Relaxed structures from a DFT study of these cases:
- bis(tert-butylimido)bis(dimethylamido)molybdenum adsorbed on Si(100)-(2×1), with one H on each dimer atom
- the reaction Mo(NtBu)2(NMe2)2 → MoC12H30N4(H)* (in which the surface's Si-H bond parts, with what it took from the surface in brackets; Mo(NtBu)2(NMe2)2 = bis(tert-butylimido)bis(dimethylamido)molybdenum) on Si(100)-(2×1), with one H on each dimer atom
- the reaction Si-H* + Mo(NtBu)2(NMe2)2 → Si-Mo(NtBu)2(NMe2)* + HNMe2 (Mo(NtBu)2(NMe2)2 = bis(tert-butylimido)bis(dimethylamido)molybdenum) on Si(100)-(2×1), with one H on each dimer atom
- the reaction Si-H* + Mo(NtBu)2(NMe2)2 → Si-NMe2* + MoH(NtBu)2(NMe2) (Mo(NtBu)2(NMe2)2 = bis(tert-butylimido)bis(dimethylamido)molybdenum) on Si(100)-(2×1), with one H on each dimer atom
- the reaction Si-H* + Mo(NtBu)2(NMe2)2 → Si-(Mo(NtBu)2(NMe2)2·H)* (Mo(NtBu)2(NMe2)2 = bis(tert-butylimido)bis(dimethylamido)molybdenum) on Si(100)-(2×1), with one H on each dimer atom

They can include metastable forms and reference structures, such as a clean host or a free molecule. Learned potentials proposed many of the starting structures, and made any amorphous part.

A slab (C12H78MoN4Si112), relaxed in r2SCAN+rVV10 with the first 64 atoms held:
207
Lattice="15.3747 0 0 0 15.3747 0 0 0 32.5" pbc="T T F"
H 1.14 0 6.006
H 2.704 0 6.006
H 4.983 0 6.006
H 6.548 0 6.006
H 8.827 0 6.006
H 10.392 0 6.006
H 12.67 0 6.006
H 14.235 0 6.006
H 1.136 3.844 6
H 2.707 3.844 6
H 4.98 3.844 6
H 6.551 3.844 6
H 8.824 3.844 6
H 10.394 3.844 6
H 12.668 3.844 6
H 14.238 3.844 6
H 1.14 7.687 6.006
H 2.704 7.687 6.006
H 4.983 7.687 6.006
H 6.548 7.687 6.006
H 8.827 7.687 6.006
H 10.392 7.687 6.006
H 12.67 7.687 6.006
H 14.235 7.687 6.006
H 1.136 11.531 6
H 2.707 11.531 6
H 4.98 11.531 6
H 6.551 11.531 6
H 8.824 11.531 6
H 10.394 11.531 6
H 12.668 11.531 6
H 14.238 11.531 6
Si 0 0 6.928
Si 3.844 0 6.928
Si 7.687 0 6.928
Si 11.531 0 6.928
Si 0 3.844 6.928
Si 3.844 3.844 6.928
Si 7.687 3.844 6.928
Si 11.531 3.844 6.928
Si 0 7.687 6.928
Si 3.844 7.687 6.928
Si 7.687 7.687 6.928
Si 11.531 7.687 6.928
Si 0 11.531 6.928
Si 3.844 11.531 6.928
Si 7.687 11.531 6.928
Si 11.531 11.531 6.928
Si 0 1.922 8.287
Si 3.844 1.922 8.287
Si 7.687 1.922 8.287
Si 11.531 1.922 8.287
Si 0 5.766 8.287
Si 3.844 5.766 8.287
Si 7.687 5.766 8.287
Si 11.531 5.766 8.287
Si 0 9.609 8.287
Si 3.844 9.609 8.287
Si 7.687 9.609 8.287
Si 11.531 9.609 8.287
Si 0 13.453 8.287
Si 3.844 13.453 8.287
Si 7.687 13.453 8.287
Si 11.531 13.453 8.287
Si 1.922 1.954 9.644
Si 5.766 1.954 9.642
Si 9.609 1.953 9.643
Si 13.452 1.953 9.642
Si 1.922 5.734 9.644
Si 5.766 5.736 9.643
Si 9.609 5.733 9.643
Si 13.452 5.735 9.642
Si 1.923 9.642 9.646
Si 5.764 9.643 9.646
Si 9.609 9.645 9.643
Si 13.453 9.644 9.645
Si 1.922 13.418 9.646
Si 5.765 13.417 9.646
Si 9.609 13.42 9.645
Si 13.453 13.418 9.646
Si 1.922 -0.001 10.919
Si 5.767 -0.001 10.916
Si 9.609 -0.001 10.92
Si 13.452 -0.001 10.916
Si 1.924 7.688 10.922
Si 5.763 7.689 10.921
Si 9.61 7.69 10.914
Si 13.453 7.69 10.917
Si 1.922 3.844 11.082
Si 5.769 3.845 11.078
Si 9.61 3.842 11.082
Si 13.448 3.844 11.077
Si 1.923 11.529 11.092
Si 5.761 11.529 11.094
Si 9.609 11.531 11.088
Si 13.457 11.53 11.093
Si 3.847 -0.001 12.232
Si 7.687 -0.001 12.235
Si 11.532 -0.001 12.235
Si 15.372 0 12.233
Si -0.002 7.69 12.233
Si 3.844 7.688 12.244
Si 7.69 7.692 12.228
Si 11.53 7.689 12.231
Si 3.85 3.847 12.477
Si 7.689 3.842 12.482
Si 11.53 3.843 12.484
Si 15.367 3.845 12.473
Si 0.005 11.527 12.5
Si 3.839 11.525 12.504
Si 7.686 11.531 12.491
Si 11.532 11.53 12.49
Si 3.851 1.821 13.714
Si 7.687 1.814 13.727
Si 11.531 1.813 13.727
Si 15.368 1.822 13.715
Si 3.847 5.867 13.728
Si 7.692 5.876 13.713
Si 11.529 5.875 13.72
Si 15.368 5.87 13.713
Si 0.009 9.492 13.741
Si 7.687 9.498 13.729
Si 11.532 9.498 13.729
Si 0.002 13.565 13.733
Si 3.843 13.566 13.733
Si 7.686 13.563 13.731
Si 11.532 13.562 13.731
Si 3.834 9.491 13.752
Si 1.922 1.237 14.924
Si 5.764 1.208 14.946
Si 9.609 1.206 14.946
Si 13.454 1.206 14.945
Si 1.914 6.452 14.937
Si 5.777 6.474 14.94
Si 9.608 6.481 14.942
Si 13.45 6.476 14.94
Si 9.609 8.889 14.948
Si 13.455 8.886 14.947
Si 1.923 14.214 14.933
Si 9.609 14.172 14.948
Si 1.917 8.857 14.977
Si 5.768 8.884 14.954
Si 5.764 14.174 14.952
Si 13.455 14.172 14.951
H 5.762 1.747 16.339
H 9.609 1.742 16.34
H 13.456 1.742 16.339
H 1.923 1.769 16.32
H 1.888 5.881 16.314
H 5.815 5.917 16.323
H 9.605 5.941 16.335
H 13.44 5.926 16.327
H 5.779 9.419 16.349
H 9.609 9.421 16.343
H 13.455 9.426 16.339
H 5.764 13.64 16.348
H 9.609 13.639 16.343
H 13.455 13.638 16.347
H 1.926 13.75 16.345
H 1.905 9.333 16.392
H 3.088 11.435 16.605
H 0.697 11.468 16.625
H 3.995 7.588 17.545
C 3.114 11.526 17.705
C 0.701 11.577 17.724
H 15.152 7.399 17.857
H 3.251 12.593 17.934
H 0.623 12.653 17.937
H 3.982 10.98 18.075
H 15.191 11.081 18.123
H 4.396 6.028 18.293
N 1.9 11.001 18.29
H 2.746 6.676 18.4
C 3.803 6.939 18.404
H 13.389 9.077 18.643
H 14.292 6.155 18.785
C 15.072 6.917 18.835
H 5.829 8.744 18.842
H 0.648 6.43 19.057
H 6.276 7.204 19.596
H 12.593 7.841 19.63
C 13.381 8.597 19.622
C 4.158 7.666 19.703
C 5.633 8.082 19.687
N 3.346 8.85 19.805
C 14.745 7.956 19.911
N 0.366 8.994 19.899
Mo 1.901 9.845 19.89
H 13.15 9.351 20.375
H 5.891 8.61 20.607
H 4.5 5.86 20.86
H 2.828 6.455 20.907
C 3.877 6.756 20.904
H 13.978 6.503 21.329
C 14.73 7.295 21.294
H 0.332 6.863 21.516
N 2.017 10.884 21.555
H 4.097 10.734 21.747
H 15.318 11.162 21.705
H 4.086 7.284 21.836
H 14.497 8.033 22.063
C 0.856 11.408 22.245
C 3.246 11.172 22.265
H 3.411 12.255 22.347
H 0.916 12.5 22.342
H 3.212 10.768 23.288
H 0.783 10.991 23.26

A slab (C10H71MoN3Si112), relaxed in r2SCAN+rVV10 with the first 64 atoms held:
197
Lattice="15.3747 0 0 0 15.3747 0 0 0 32.5" pbc="T T F"
H 1.14 0 6.005
H 2.704 0 6.005
H 4.983 0 6.005
H 6.548 0 6.005
H 8.827 0 6.005
H 10.392 0 6.005
H 12.671 0 6.005
H 14.235 0 6.005
H 1.137 3.844 6
H 2.707 3.844 6
H 4.98 3.844 6
H 6.551 3.844 6
H 8.824 3.844 6
H 10.395 3.844 6
H 12.668 3.844 6
H 14.238 3.844 6
H 1.14 7.687 6.005
H 2.704 7.687 6.005
H 4.983 7.687 6.005
H 6.548 7.687 6.005
H 8.827 7.687 6.005
H 10.392 7.687 6.005
H 12.671 7.687 6.005
H 14.235 7.687 6.005
H 1.137 11.531 6
H 2.707 11.531 6
H 4.98 11.531 6
H 6.551 11.531 6
H 8.824 11.531 6
H 10.395 11.531 6
H 12.668 11.531 6
H 14.238 11.531 6
Si 0 0 6.928
Si 3.844 0 6.928
Si 7.687 0 6.928
Si 11.531 0 6.928
Si 0 3.844 6.928
Si 3.844 3.844 6.928
Si 7.687 3.844 6.928
Si 11.531 3.844 6.928
Si 0 7.687 6.928
Si 3.844 7.687 6.928
Si 7.687 7.687 6.928
Si 11.531 7.687 6.928
Si 0 11.531 6.928
Si 3.844 11.531 6.928
Si 7.687 11.531 6.928
Si 11.531 11.531 6.928
Si 0 1.922 8.287
Si 3.844 1.922 8.287
Si 7.687 1.922 8.287
Si 11.531 1.922 8.287
Si 0 5.766 8.287
Si 3.844 5.766 8.287
Si 7.687 5.766 8.287
Si 11.531 5.766 8.287
Si 0 9.609 8.287
Si 3.844 9.609 8.287
Si 7.687 9.609 8.287
Si 11.531 9.609 8.287
Si 0 13.453 8.287
Si 3.844 13.453 8.287
Si 7.687 13.453 8.287
Si 11.531 13.453 8.287
Si 13.455 1.948 9.646
Si 1.921 1.951 9.645
Si 5.765 1.955 9.644
Si 9.61 1.956 9.641
Si 1.923 5.733 9.644
Si 5.764 5.736 9.645
Si 9.61 5.732 9.642
Si 13.451 5.73 9.639
Si 1.922 9.646 9.646
Si 5.764 9.647 9.647
Si 9.609 9.642 9.642
Si 13.454 9.645 9.646
Si 1.923 13.419 9.646
Si 5.765 13.422 9.646
Si 9.61 13.419 9.642
Si 13.452 13.418 9.642
Si 5.763 0.002 10.921
Si 9.612 0.001 10.912
Si 1.922 7.689 10.917
Si 5.76 7.691 10.92
Si 9.609 7.687 10.915
Si 13.447 7.684 10.91
Si 1.925 15.372 10.922
Si 13.461 15.365 10.922
Si 1.92 3.843 11.082
Si 5.764 3.845 11.083
Si 9.612 3.844 11.082
Si 13.451 3.842 11.08
Si 1.925 11.533 11.093
Si 5.759 11.536 11.093
Si 9.608 11.531 11.083
Si 13.458 11.536 11.089
Si 3.843 0 12.243
Si 7.692 0 12.227
Si 11.532 0.002 12.227
Si 3.84 7.697 12.243
Si 7.687 7.686 12.229
Si 11.53 7.687 12.232
Si 15.368 7.678 12.221
Si 0.008 15.35 12.244
Si 3.84 3.843 12.484
Si 7.69 3.844 12.478
Si 11.532 3.842 12.485
Si 15.37 3.839 12.478
Si 0.006 11.546 12.497
Si 3.841 11.546 12.508
Si 7.687 11.535 12.486
Si 11.531 11.531 12.482
Si -0.001 1.804 13.705
Si 3.833 1.819 13.73
Si 7.692 1.815 13.715
Si 11.534 1.811 13.727
Si 3.837 5.874 13.723
Si 7.688 5.871 13.721
Si 11.53 5.874 13.725
Si 15.37 5.868 13.72
Si 3.836 9.51 13.746
Si 7.687 9.5 13.719
Si 11.528 9.502 13.725
Si 15.364 9.498 13.698
Si 7.693 13.566 13.725
Si 11.535 13.564 13.715
Si 0.052 13.56 13.777
Si 3.827 13.58 13.755
Si 1.905 1.19 14.932
Si 5.769 1.216 14.93
Si 9.61 1.205 14.941
Si 13.46 1.197 14.938
Si 1.914 6.482 14.942
Si 5.764 6.471 14.937
Si 9.607 6.482 14.943
Si 13.452 6.484 14.942
Si 1.893 8.89 14.93
Si 5.771 8.876 14.938
Si 9.606 8.89 14.942
Si 13.454 8.892 14.936
Si 5.771 14.186 14.937
Si 9.617 14.172 14.941
Si 13.461 14.162 14.929
Si 1.956 14.15 15.087
H 9.607 1.74 16.337
H 13.465 1.73 16.335
H 1.849 1.808 16.285
H 5.801 1.757 16.323
H 5.766 5.942 16.335
H 9.606 5.948 16.338
H 1.912 5.951 16.339
H 13.453 5.952 16.338
H 1.816 9.435 16.313
H 5.813 9.378 16.342
H 9.604 9.425 16.338
H 13.466 9.431 16.331
H 9.618 13.637 16.337
H 13.406 13.626 16.32
H 5.786 13.682 16.34
H 5.349 11.444 17.284
H 3.662 9.572 17.534
Mo 2.006 13.61 17.647
H 3.796 2.036 17.682
N 2.869 12.126 18.01
H 13.903 12.141 18.021
H 0.115 11.35 18.056
H 5.354 0.087 18.269
N 0.162 13.441 18.251
C 5.232 11.638 18.35
H 13.761 14.556 18.389
N 2.716 15.034 18.368
C 14.897 12.156 18.485
H 5.476 12.685 18.534
H 15.251 0.117 18.603
H 2.317 2.287 18.619
C 3.496 9.848 18.574
C 3.36 1.973 18.679
H 2.459 9.625 18.83
C 3.799 11.334 18.789
C 14.77 14.539 18.817
H 5.938 11.008 18.897
C 3.466 0.546 19.226
H 4.152 9.24 19.202
C 4.935 0.12 19.276
H 3.896 2.662 19.336
H 14.769 11.975 19.56
H 5.033 14.506 19.726
H 5.513 0.83 19.871
H 14.672 14.422 19.905
C 3.607 11.685 20.269
H 3.819 12.742 20.437
C 2.844 0.483 20.626
H 1.802 0.805 20.594
H 2.579 11.486 20.575
H 4.28 11.089 20.89
H 2.88 14.84 21.018
H 3.39 1.14 21.307

A slab (C2H53NSi112), relaxed in r2SCAN+rVV10 with the first 64 atoms held:
168
Lattice="15.3747 0 0 0 15.3747 0 0 0 32.5" pbc="T T F"
H 1.14 0 6.005
H 2.704 0 6.005
H 4.983 0 6.005
H 6.548 0 6.005
H 8.827 0 6.005
H 10.392 0 6.005
H 12.671 0 6.005
H 14.235 0 6.005
H 1.137 3.844 6
H 2.707 3.844 6
H 4.98 3.844 6
H 6.551 3.844 6
H 8.824 3.844 6
H 10.395 3.844 6
H 12.668 3.844 6
H 14.238 3.844 6
H 1.14 7.687 6.005
H 2.704 7.687 6.005
H 4.983 7.687 6.005
H 6.548 7.687 6.005
H 8.827 7.687 6.005
H 10.392 7.687 6.005
H 12.671 7.687 6.005
H 14.235 7.687 6.005
H 1.137 11.531 6
H 2.707 11.531 6
H 4.98 11.531 6
H 6.551 11.531 6
H 8.824 11.531 6
H 10.395 11.531 6
H 12.668 11.531 6
H 14.238 11.531 6
Si 0 0 6.928
Si 3.844 0 6.928
Si 7.687 0 6.928
Si 11.531 0 6.928
Si 0 3.844 6.928
Si 3.844 3.844 6.928
Si 7.687 3.844 6.928
Si 11.531 3.844 6.928
Si 0 7.687 6.928
Si 3.844 7.687 6.928
Si 7.687 7.687 6.928
Si 11.531 7.687 6.928
Si 0 11.531 6.928
Si 3.844 11.531 6.928
Si 7.687 11.531 6.928
Si 11.531 11.531 6.928
Si 0 1.922 8.287
Si 3.844 1.922 8.287
Si 7.687 1.922 8.287
Si 11.531 1.922 8.287
Si 0 5.766 8.287
Si 3.844 5.766 8.287
Si 7.687 5.766 8.287
Si 11.531 5.766 8.287
Si 0 9.609 8.287
Si 3.844 9.609 8.287
Si 7.687 9.609 8.287
Si 11.531 9.609 8.287
Si 0 13.453 8.287
Si 3.844 13.453 8.287
Si 7.687 13.453 8.287
Si 11.531 13.453 8.287
Si 1.922 1.954 9.643
Si 5.765 1.951 9.645
Si 9.609 1.955 9.644
Si 13.452 1.953 9.643
Si 1.922 5.733 9.643
Si 5.766 5.733 9.643
Si 9.609 5.733 9.644
Si 13.452 5.734 9.642
Si 1.922 9.644 9.644
Si 5.766 9.643 9.644
Si 9.609 9.643 9.644
Si 13.453 9.643 9.644
Si 1.922 13.419 9.645
Si 5.765 13.419 9.646
Si 9.609 13.42 9.644
Si 13.453 13.419 9.644
Si 1.924 0 10.918
Si 9.609 0 10.918
Si 13.454 -0.001 10.918
Si 1.922 7.688 10.918
Si 5.766 7.688 10.917
Si 9.609 7.688 10.918
Si 13.452 7.688 10.917
Si 5.759 15.372 10.924
Si 1.922 3.844 11.083
Si 5.769 3.843 11.08
Si 9.609 3.844 11.086
Si 13.449 3.844 11.08
Si 1.925 11.531 11.088
Si 5.763 11.53 11.088
Si 9.609 11.531 11.086
Si 13.455 11.531 11.088
Si 0.003 0.003 12.232
Si 7.686 0 12.232
Si 11.531 0 12.234
Si -0.001 7.689 12.232
Si 3.844 7.689 12.234
Si 7.687 7.688 12.234
Si 11.531 7.688 12.234
Si 3.837 15.367 12.246
Si 3.849 3.844 12.478
Si 7.687 3.843 12.486
Si 11.531 3.843 12.487
Si 15.369 3.846 12.478
Si 0.003 11.533 12.489
Si 3.844 11.538 12.495
Si 7.687 11.532 12.486
Si 11.532 11.533 12.488
Si 3.846 1.821 13.723
Si 7.687 1.812 13.727
Si 11.532 1.813 13.727
Si 15.371 1.82 13.719
Si 3.848 5.871 13.719
Si 7.688 5.875 13.726
Si 11.531 5.875 13.727
Si 15.371 5.872 13.72
Si 0.002 9.5 13.729
Si 3.843 9.501 13.729
Si 7.687 9.501 13.727
Si 11.531 9.501 13.727
Si 0.002 13.566 13.728
Si 7.686 13.563 13.725
Si 11.532 13.563 13.73
Si 3.818 13.56 13.753
Si 1.921 1.237 14.936
Si 5.763 1.203 14.945
Si 9.609 1.204 14.946
Si 13.455 1.206 14.946
Si 1.923 6.465 14.934
Si 5.765 6.482 14.945
Si 9.609 6.483 14.946
Si 13.454 6.483 14.946
Si 1.922 8.868 14.942
Si 5.765 8.89 14.947
Si 9.609 8.891 14.946
Si 13.453 8.891 14.947
Si 5.762 14.169 14.94
Si 9.607 14.17 14.945
Si 13.454 14.173 14.947
Si 1.887 14.2 14.999
H 0.595 11.968 16.168
H 5.763 1.736 16.341
H 9.609 1.739 16.34
H 13.457 1.743 16.339
H 1.908 1.801 16.32
H 1.922 5.933 16.33
H 5.763 5.945 16.339
H 9.609 5.948 16.34
H 13.456 5.947 16.339
H 1.918 9.361 16.35
H 5.766 9.424 16.342
H 9.609 9.426 16.341
H 13.455 9.427 16.341
H 5.789 13.642 16.338
H 9.606 13.636 16.34
H 13.456 13.635 16.34
N 1.741 13.668 16.637
C 1.28 12.326 16.94
H 2.111 11.61 17.013
H 2.954 15.199 17.415
C 2.617 14.193 17.671
H 3.505 13.563 17.818
H 0.744 12.318 17.896
H 2.081 14.249 18.624

A molecule (C10H25MoN3), relaxed in r2SCAN+rVV10:
39
C10H25MoN3
H -0.214 -1.129 -2.533
Mo -0.386 -0.008 -1.236
C 3.211 -0.933 -0.154
C 2.521 0.433 -0.11
C 3.398 1.489 -0.793
C 2.242 0.841 1.34
N 1.274 0.35 -0.824
H 3.377 -1.238 -1.188
H 2.589 -1.687 0.33
H 4.175 -0.889 0.358
H 2.907 2.463 -0.768
H 4.362 1.573 -0.286
H 3.574 1.217 -1.834
H 1.616 0.093 1.829
H 1.722 1.8 1.371
H 3.177 0.933 1.897
C -2.844 -2.505 0.885
C -1.587 -1.668 1.148
C -1.849 -0.662 2.274
C -0.415 -2.581 1.516
N -1.281 -0.936 -0.054
H -2.667 -3.201 0.064
H -3.114 -3.075 1.776
H -3.68 -1.859 0.615
H -0.962 -0.053 2.451
H -2.674 0 2.007
H -2.105 -1.185 3.198
H -0.198 -3.266 0.695
H -0.648 -3.165 2.409
H 0.479 -1.987 1.712
C -2.79 1.753 -1.68
N -1.361 1.565 -1.859
C -0.71 2.78 -2.317
H -3.259 2.022 -2.634
H -3.253 0.839 -1.312
H -2.993 2.565 -0.968
H -1.12 3.088 -3.287
H 0.36 2.62 -2.43
H -0.874 3.604 -1.61

A slab (C2H53NSi112), relaxed in r2SCAN+rVV10 with the first 64 atoms held:
168
Lattice="15.3747 0 0 0 15.3747 0 0 0 32.5" pbc="T T F"
H 1.14 0 6.005
H 2.704 0 6.005
H 4.983 0 6.005
H 6.548 0 6.005
H 8.827 0 6.005
H 10.392 0 6.005
H 12.67 0 6.005
H 14.235 0 6.005
H 1.136 3.844 6
H 2.707 3.844 6
H 4.98 3.844 6
H 6.551 3.844 6
H 8.824 3.844 6
H 10.394 3.844 6
H 12.668 3.844 6
H 14.238 3.844 6
H 1.14 7.687 6.005
H 2.704 7.687 6.005
H 4.983 7.687 6.005
H 6.548 7.687 6.005
H 8.827 7.687 6.005
H 10.392 7.687 6.005
H 12.67 7.687 6.005
H 14.235 7.687 6.005
H 1.136 11.531 6
H 2.707 11.531 6
H 4.98 11.531 6
H 6.551 11.531 6
H 8.824 11.531 6
H 10.394 11.531 6
H 12.668 11.531 6
H 14.238 11.531 6
Si 0 0 6.928
Si 3.844 0 6.928
Si 7.687 0 6.928
Si 11.531 0 6.928
Si 0 3.844 6.928
Si 3.844 3.844 6.928
Si 7.687 3.844 6.928
Si 11.531 3.844 6.928
Si 0 7.687 6.928
Si 3.844 7.687 6.928
Si 7.687 7.687 6.928
Si 11.531 7.687 6.928
Si 0 11.531 6.928
Si 3.844 11.531 6.928
Si 7.687 11.531 6.928
Si 11.531 11.531 6.928
Si 0 1.922 8.287
Si 3.844 1.922 8.287
Si 7.687 1.922 8.287
Si 11.531 1.922 8.287
Si 0 5.766 8.287
Si 3.844 5.766 8.287
Si 7.687 5.766 8.287
Si 11.531 5.766 8.287
Si 0 9.609 8.287
Si 3.844 9.609 8.287
Si 7.687 9.609 8.287
Si 11.531 9.609 8.287
Si 0 13.453 8.287
Si 3.844 13.453 8.287
Si 7.687 13.453 8.287
Si 11.531 13.453 8.287
Si 1.922 1.954 9.644
Si 5.765 1.951 9.645
Si 9.609 1.955 9.644
Si 13.453 1.953 9.643
Si 1.922 5.734 9.644
Si 5.766 5.734 9.643
Si 9.609 5.733 9.645
Si 13.452 5.734 9.643
Si 1.922 9.644 9.645
Si 5.766 9.643 9.644
Si 9.609 9.643 9.644
Si 13.453 9.643 9.644
Si 1.922 13.42 9.645
Si 5.765 13.419 9.646
Si 9.609 13.42 9.644
Si 13.453 13.419 9.645
Si 1.924 0 10.919
Si 9.609 0.001 10.918
Si 13.454 -0.001 10.919
Si 1.922 7.689 10.918
Si 5.766 7.688 10.917
Si 9.609 7.688 10.918
Si 13.452 7.688 10.917
Si 5.759 15.372 10.924
Si 1.922 3.844 11.084
Si 5.768 3.843 11.081
Si 9.609 3.844 11.086
Si 13.45 3.844 11.081
Si 1.925 11.531 11.088
Si 5.763 11.53 11.088
Si 9.61 11.531 11.086
Si 13.455 11.531 11.088
Si 0.003 0.004 12.233
Si 7.686 0.001 12.232
Si 11.531 0 12.234
Si 0 7.689 12.233
Si 3.845 7.689 12.234
Si 7.687 7.688 12.234
Si 11.531 7.688 12.234
Si 3.837 15.368 12.246
Si 3.849 3.844 12.479
Si 7.687 3.844 12.487
Si 11.531 3.844 12.487
Si 15.37 3.846 12.479
Si 0.003 11.533 12.489
Si 3.844 11.538 12.495
Si 7.687 11.532 12.487
Si 11.532 11.533 12.488
Si 3.846 1.821 13.723
Si 7.687 1.813 13.727
Si 11.532 1.813 13.728
Si 15.372 1.82 13.72
Si 3.848 5.871 13.72
Si 7.687 5.875 13.727
Si 11.531 5.875 13.727
Si 15.371 5.872 13.721
Si 0.002 9.5 13.73
Si 3.843 9.501 13.729
Si 7.687 9.501 13.728
Si 11.531 9.501 13.728
Si 0.002 13.566 13.728
Si 7.687 13.563 13.725
Si 11.532 13.563 13.729
Si 3.818 13.56 13.752
Si 1.922 1.234 14.938
Si 5.764 1.204 14.945
Si 9.609 1.204 14.946
Si 13.455 1.206 14.946
Si 1.923 6.466 14.935
Si 5.765 6.482 14.946
Si 9.609 6.484 14.946
Si 13.453 6.483 14.946
Si 1.923 8.868 14.942
Si 5.765 8.89 14.947
Si 9.609 8.891 14.947
Si 13.453 8.891 14.947
Si 5.762 14.169 14.939
Si 9.607 14.171 14.945
Si 13.454 14.173 14.947
Si 1.887 14.197 14.999
H 0.557 11.99 16.18
H 5.763 1.736 16.341
H 9.609 1.74 16.34
H 13.456 1.743 16.34
H 1.91 1.795 16.323
H 1.922 5.934 16.33
H 5.763 5.946 16.34
H 9.61 5.948 16.34
H 13.456 5.948 16.34
H 1.92 9.363 16.349
H 5.765 9.424 16.342
H 9.61 9.426 16.341
H 13.454 9.428 16.341
H 5.79 13.642 16.337
H 9.607 13.636 16.34
H 13.455 13.636 16.341
N 1.74 13.667 16.638
H 2.063 11.604 17.031
C 1.249 12.338 16.951
H 2.993 15.173 17.404
C 2.64 14.173 17.661
H 3.518 13.525 17.793
H 0.711 12.35 17.905
H 2.118 14.235 18.622
